DFT results

Q: What does r2SCAN with spin–orbit coupling give for conduction-band electrons in CuHg₂GaSe₄ (I4̄2m) (remark: The undoped crystal's own electrons and holes change the coefficient by 10 μV/K or more up to 10¹⁸ per cm³ at 300 K, up to 10¹⁹ at 600 K and up to 10¹⁹ at 900 K, and the second set's often at heavier doping and lower temperature too. Those values hang on the gap, and on giving electrons and holes the same relaxation time. r2SCAN can close a real gap)?
A: The thermoelectric power at 900 K and a carrier density of 1e+18 cm⁻³ is -63 uV/K and the thermoelectric power at 900 K and a carrier density of 1e+19 cm⁻³ is -76 uV/K.

Q: What does r2SCAN with spin–orbit coupling give for conduction-band electrons in BeZnSn₂As₄ (I4̄) (remark: The undoped crystal's own electrons and holes change the coefficient by 10 μV/K or more up to 10¹⁸ per cm³ at 900 K, and the second set's often at heavier doping and lower temperature too. Those values hang on the gap, and on giving electrons and holes the same relaxation time. r2SCAN usually makes a gap too narrow. HSE06 gives these bands a gap of 1.09 eV)?
A: The thermoelectric power at 900 K and a carrier density of 1e+18 cm⁻³ is -459 uV/K, the thermoelectric power at 900 K and a carrier density of 1e+19 cm⁻³ is -374 uV/K, the thermoelectric power at 900 K and a carrier density of 1e+20 cm⁻³ is -217 uV/K and the thermoelectric power at 900 K and a carrier density of 1e+21 cm⁻³ is -117 uV/K.

Q: What does HSE06 with spin–orbit coupling give for conduction-band electrons in Lu(OH)₂Cl (P2₁/m)?
A: The thermoelectric power at 900 K and a carrier density of 1e+18 cm⁻³ is -646 uV/K, the thermoelectric power at 900 K and a carrier density of 1e+19 cm⁻³ is -449 uV/K, the thermoelectric power at 900 K and a carrier density of 1e+20 cm⁻³ is -257 uV/K and the thermoelectric power at 900 K and a carrier density of 1e+21 cm⁻³ is -104 uV/K.

Q: What does HSE06 with spin–orbit coupling give for holes in SrBi2B4O10 (P-1)?
A: The thermoelectric power at 900 K and a carrier density of 1e+18 cm⁻³ is 762 uV/K, the thermoelectric power at 900 K and a carrier density of 1e+19 cm⁻³ is 563 uV/K, the thermoelectric power at 900 K and a carrier density of 1e+20 cm⁻³ is 364 uV/K and the thermoelectric power at 900 K and a carrier density of 1e+21 cm⁻³ is 163 uV/K.